First-principles data

optB88-vdW predicts that a neutral hafnium vacancy in SnNbHfS6 (P3m1, #156) (36-atom cell) has a DOS within ~0.4 eV of E_F of 0.486 states/eV per atom. GFN1-xTB (tight binding) predicts that Si5C3Ge2 (I-4m2, #119) has a DOS within ~0.4 eV of E_F of 0.056 states/eV per atom. DFT-r2SCAN gives CdB4Sn (Pmmm, #47) a DOS within ~0.4 eV of E_F of 0.246 states/eV per atom. DFT-PBEsol predicts that Ti3CrN4 (Pm-3m) has a DOS within ~0.4 eV of E_F of 0.406 states/eV per atom, a spin polarisation near the Fermi level of 2.29 % and a highest spin magnetic moment among all atomic sites of 1.953 Bohr magnetons. DFT-PBE predicts that a neutral sulfur vacancy (site 6 of 8) in MoW2SnS8 (P3m1, #156) (36-atom cell) has a DOS within ~0.4 eV of E_F of 0.169 states/eV per atom. optB88-vdW predicts that O substituting for N (site 3 of 3) in HfZr4N5 (R-3m) (20% O) has a DOS within ~0.4 eV of E_F of 0.345 states/eV per atom. PBE+D3(BJ) gives a neutral tellurium self-interstitial in ReMoS3Te (P3m1, #156) (24-atom cell) a DOS within ~0.4 eV of E_F of 0.227 states/eV per atom. DFT (LDA) gives CdGePAs (R3m) a DOS within ~0.4 eV of E_F of 0.357 states/eV per atom. TPSS predicts that a phosphorus substitutional on sulfur (next to 3 Ta) in WTaS4 (P-6m2, #187) (under +1% of biaxial strain in the (0001) plane, 25% P) (remark: doubtful: the average over energy may be far from the value at the Fermi level itself, and can even change the other way) has a DOS within ~0.4 eV of E_F of 0.407 states/eV per atom. DFT-PBEsol predicts that PdSeS (Pca21, #29) (remark: doubtful) has a DOS within ~0.4 eV of E_F of 0.159 states/eV per atom. DFT-PBEsol gives a neutral tungsten vacancy (next to 4 Ge and 6 Si) in WGeSi (Cmmm, #65) (36-atom cell) a DOS within ~0.4 eV of E_F of 0.168 states/eV per atom. optB88-vdW predicts that a neutral sulfur vacancy (next to 3 Mo) in Mo3TaS6Se2 (Imm2, #44) (24-atom cell) has a DOS within ~0.4 eV of E_F of 0.311 states/eV per atom. DFT-PBEsol gives a sulfur substitutional on nitrogen (5-fold site) in Ta4N5 (I4/m, #87) (1 in 20) a DOS within ~0.4 eV of E_F of 0.214 states/eV per atom. DFT-PBEsol gives a neutral carbon vacancy in Si2Ge5C (P3m1, #156) (32-atom cell) a DOS within ~0.4 eV of E_F of 0.151 states/eV per atom. DFT-PBEsol gives CoFe7 (Im-3m, #229) a DOS within ~0.4 eV of E_F of 0.853 states/eV per atom, a spin polarisation near the Fermi level of 22.63 % and a highest spin magnetic moment among all atomic sites of 2.352 Bohr magnetons. DFT-PBEsol gives Al6NbTi (Cmmm, #65) a DOS within ~0.4 eV of E_F of 0.327 states/eV per atom. DFT-PBE predicts that ZrNbO4 (P-4m2) (remark: doubtful) has a DOS within ~0.4 eV of E_F of 0.513 states/eV per atom. DFT (LDA) predicts that a zinc substitutional on cobalt in CuCoLaSi2 (I-4m2, #119) (1 in 5) has a DOS within ~0.4 eV of E_F of 0.625 states/eV per atom, a total spin magnetic moment of the cell of 0.000 Bohr magnetons and a highest spin magnetic moment among all atomic sites of 0.000 Bohr magnetons. DFT-r2SCAN predicts that a neutral Pt-on-P antisite in BaPtP (P213) (24-atom cell) has a DOS within ~0.4 eV of E_F of 0.365 states/eV per atom. DFT-r2SCAN predicts that Ir3Ru7 (P3m1, #156) has a DOS within ~0.4 eV of E_F of 0.798 states/eV per atom. GFN1-xTB (tight binding) predicts that GeSi3C3Sn (P3m1) has a DOS within ~0.4 eV of E_F of 0.097 states/eV per atom. DFT-r2SCAN gives a neutral Cd-on-Pd antisite in PtPdCd2 (C2/m) (36-atom cell) a DOS within ~0.4 eV of E_F of 0.389 states/eV per atom. DFT (LDA) predicts that Sn3In3Au3Pd5Cd (P31m, #157) (far pair) has a DOS within ~0.4 eV of E_F of 0.350 states/eV per atom. RPBE predicts that Ti4InC2Sb (P-6m2) has a DOS within ~0.4 eV of E_F of 0.517 states/eV per atom. rVV10 gives Hf4CN3 (I4/mmm, #139) a DOS within ~0.4 eV of E_F of 0.250 states/eV per atom. DFT-PBE predicts that a neutral selenium vacancy (4-fold site) in a sheet of HfSrSe6 (32-atom cell) (remark: doubtful) has a DOS within ~0.4 eV of E_F of 0.341 states/eV per atom. DFT-PBE predicts that a tantalum substitutional on tungsten in hP12-WB2 (8.33% Ta) (remark: doubtful: the average over energy may be far from the value at the Fermi level itself, and can even change the other way) has a DOS within ~0.4 eV of E_F of 0.288 states/eV per atom. DFT-PBEsol gives a boron substitutional on carbon in Fe3C (Pnma, #62) (25% B) a DOS within ~0.4 eV of E_F of 0.973 states/eV per atom, a spin polarisation near the Fermi level of -3.88 %, a total spin magnetic moment of the cell of 20.28 Bohr magnetons and a highest spin magnetic moment among all atomic sites of 1.880 Bohr magnetons. DFT-r2SCAN gives Al substituting for Ni in CoNiGeSi3 (R3m) (1 in 4) a DOS within ~0.4 eV of E_F of 0.295 states/eV per atom. DFT-PBE gives AgScGe (P-62m, #189) a DOS within ~0.4 eV of E_F of 0.246 states/eV per atom. DFT-r2SCAN gives WFeGa2Ge2 (P-4m2) a DOS within ~0.4 eV of E_F of 0.332 states/eV per atom, a spin polarisation near the Fermi level of -33.40 % and a highest spin magnetic moment among all atomic sites of 2.197 Bohr magnetons. DFT-PBEsol gives a bismuth substitutional on silicon in Pt2GeSi (P21/m, #11) (1 in 8) a DOS within ~0.4 eV of E_F of 0.284 states/eV per atom.